amorphous form of Ga2O3, Ga atom (bonded to 4 O; 3.45 Å from the defect) at interstitial H (charge +1; as a hydroxyl; nearest metals Ga at 2.4 Å, Ga at 2.4 Å, Ga at 2.5 Å, Ga at 2.5 Å and Ga at 2.6 Å)
functional: LAK on r2SCAN geometries
remark: such values missed their lab check; a learned potential made the glass; the sign means little, as η is near 1
quadrupole coupling C_Q of ⁷¹Ga: 18.8 MHz

amorphous In-Ga-Zn-O (In:Ga:Zn = 2:3:1), Ga atom (neighbours O at 1.80, 1.85, 1.85 and 1.86 Å; nearest metal In at 2.98 Å; 3.42 Å from the defect) at an O vacancy (charge +2; the missing O was bonded to 2 Ga and 1 Zn; nearest metals Ga at 1.7 Å, Ga at 2.3 Å, Zn at 2.5 Å, Ga at 3.4 Å and Zn at 3.7 Å)
functional: HSE06 on r2SCAN geometries
remark: such values missed their lab check; a learned potential made the glass; includes a lasting rearrangement of the glass
quadrupole coupling C_Q of ⁷¹Ga: -13.7 MHz
field-gradient asymmetry η: 0.44

amorphous ternary oxide containing indium and gallium in a mole ratio of 1 to 2, Ga atom (bonded to 4 O; 3.51 Å from the defect) at interstitial H (charge +1; as a hydroxyl; nearest metals Ga at 2.3 Å, In at 2.7 Å, Ga at 3.1 Å, In at 3.3 Å and Ga at 3.3 Å)
functional: HSE06 on r2SCAN geometries
remark: such values missed their lab check; a learned potential made the glass
quadrupole coupling C_Q of ⁷¹Ga: -11.8 MHz

amorphous ternary oxide containing gallium and zinc in a mole ratio of 5 to 1, Ga atom (bonded to 4 O; 2.94 Å from the defect) at an O vacancy with one H 2.4 Å away (charge -1; as H on metal; the missing O was bonded to 2 Ga and 1 Zn; the metals nearest to the vacant site are Ga at 1.5 Å, Zn at 1.7 Å, Ga at 2.1 Å, Ga at 2.6 Å and Ga at 2.9 Å)
functional: r2SCAN
remark: such values missed their lab check; a learned potential made the glass; metals trap two of the electrons
quadrupole coupling C_Q of ⁷¹Ga: -20.7 MHz
field-gradient asymmetry η: 0.58

amorphous ternary oxide containing gallium and zinc in a mole ratio of 2 to 1, Ga atom (with a share of the trapped electrons; neighbours O at 1.91, 1.93 and 1.94 Å; nearest metal Zn at 2.37 Å; 4.08 Å from the defect) at an O vacancy holding one H (charge -1; as H on metal; the missing O was bonded to 2 Ga and 2 Zn; nearest metals Ga at 1.6 Å, Ga at 2.1 Å, Zn at 2.4 Å, Zn at 3.3 Å and Zn at 3.4 Å)
functional: HSE06 on r2SCAN geometries
remark: such values missed their lab check; a learned potential made the glass; metals trap two of the electrons; includes a lasting rearrangement of the glass
quadrupole coupling C_Q of ⁷¹Ga: -32.4 MHz
field-gradient asymmetry η: 0.48

amorphous In-Ga-Zn-O (In:Ga:Zn = 2:1:3), Ga atom (bonded to 4 O; 3.82 Å from the defect) at an O vacancy (charge 0; the missing O was bonded to 1 In and 2 Zn; nearest metals Zn at 1.2 Å, In at 1.8 Å, Zn at 2.5 Å, Zn at 3.3 Å and Zn at 3.3 Å)
functional: r2SCAN
remark: such values missed their lab check; a learned potential made the glass
quadrupole coupling C_Q of ⁷¹Ga: -12.6 MHz
field-gradient asymmetry η: 0.56

amorphous ternary oxide containing gallium and zinc in a mole ratio of 1 to 1, Ga atom (bonded to 4 O; 3.28 Å from the defect) at interstitial H (charge -1; as H on metal; nearest metals Zn at 1.7 Å, Zn at 1.7 Å, Zn at 3.2 Å, Ga at 3.3 Å and Ga at 3.3 Å)
functional: r2SCAN
remark: such values missed their lab check; a learned potential made the glass; usually not the lowest form at this charge
quadrupole coupling C_Q of ⁷¹Ga: -22.2 MHz
field-gradient asymmetry η: 0.11

amorphous In-Ga-Zn-O (In:Ga:Zn = 5:1:3), Ga atom (bonded to 4 O at 1.86 to 1.90 Å), defect-free, melt-quenched sample 6
functional: HSE06 on r2SCAN geometries
remark: such values missed their lab check; a learned potential made the glass
quadrupole coupling C_Q of ⁷¹Ga: 19.3 MHz